Calculated properties

We ran r2SCAN on cubic potassium bismuthide and found that its net magnetic moment μ is 0.00 μB/atom. When CaNaP (F-43m) is calculated with PBE, the net magnetic moment μ is 0.00 μB/atom. We ran r2SCAN+rVV10 on GeKS4Y (P21) and found that its net magnetic moment μ is 0.00 μB/atom. We ran r2SCAN+rVV10 on Pd2RhTe2 (P-3m1) and found that its net magnetic moment μ is 0.00 μB/atom. When ordered Mg0.5Cd0.5S (P21/c) is calculated with r2SCAN+rVV10, the net magnetic moment μ is 0.00 μB/atom. When TiNiGe (R3m) is calculated with r2SCAN, the net magnetic moment μ is 0.00 μB/atom. We ran r2SCAN on Cs2H5Ir (P4/mmm) and found that its net magnetic moment μ is 0.00 μB/atom. We ran r2SCAN on lithium stannate (C2/c) and found that its net magnetic moment μ is 0.00 μB/atom. When cesium tetraiodomercurate(II) (Pnma) is calculated with r2SCAN+rVV10, the net magnetic moment μ is 0.00 μB/atom. We ran r2SCAN on CoNaS2 (I-42d) and found that its net magnetic moment μ is 0.00 μB/atom. When F2OSr2 (Pnma) is calculated with r2SCAN+rVV10, the net magnetic moment μ is 0.00 μB/atom. We ran r2SCAN+U on Ga2Mg3Ni2O8 (C2/m) and found that its net magnetic moment μ is 0.00 μB/atom. When barium chromate (I41/amd) is calculated with r2SCAN+U, the net magnetic moment μ is 0.00 μB/atom. We ran r2SCAN on CoReSi (Cmcm) and found that its net magnetic moment μ is 0.00 μB/atom. We ran r2SCAN on CsSCN (Cm) and found that its net magnetic moment μ is 0.00 μB/atom. When Bi2MgNi2Ti (P-4m2) is calculated with r2SCAN, the net magnetic moment μ is 0.00 μB/atom. When CaLaNO4 (Cm) is calculated with HSE06, the net magnetic moment μ is 0.00 μB/atom. We ran r2SCAN on potassium tetrafluoroaurate (I4/mcm) and found that its net magnetic moment μ is 0.00 μB/atom. When indium sulfide bromide (P3m1) is calculated with r2SCAN+rVV10, the net magnetic moment μ is 0.00 μB/atom. When BeEuSi (P63/mmc) is calculated with r2SCAN, the net magnetic moment μ is 2.34 μB/atom. We ran r2SCAN on NaAuS4O14 (P21/c) and found that its net magnetic moment μ is 0.00 μB/atom. We ran r2SCAN+rVV10 on AlTe2Tl (P21/c) and found that its net magnetic moment μ is 0.00 μB/atom. We ran r2SCAN+rVV10 on Cs2Ni3S4 (P63/mmc) and found that its net magnetic moment μ is 0.00 μB/atom. When dysprosium(III) sulfide (R32) is calculated with r2SCAN (remark: 4f moments left out), the net magnetic moment μ is 0.00 μB/atom.